Calculated properties

Compound  Space group  Case  Functional  Result
BiSrS₂Cl  C2/m, No. 12  constrained to the CaBiS₂Cl lattice  HSE06  theoretical minimum direct band gap 2.967 eV
PtSnS₂Te₂  P3m1, No. 156  -  r²SCAN+D3(BJ)  a 3.834 angstrom; unit-cell edge length c 11.91 angstrom; crystal density 6.933 g/cm^3; average distance from each atom to its closest neighbor 2.641 angstrom; shortest center-to-vertex distance in the Te coordination polyhedron 2.657 angstrom; longest Te bond length in the first coordination shell 2.663 angstrom
Al₆GaBN₈  P4̄m2, No. 115  under biaxial strain of +2% in the (001) plane  PET-OMat-S (machine-learned potential)  E_strain 7.601 meV per atom; mean in-plane stress (negative in compression) 5.816 GPa
Zn₄Hg₂S₃Se₃  P3m1, No. 156  uniaxial strain ∥ [0001]: +2%  PBEsol  theoretical minimum direct band gap 0.391 eV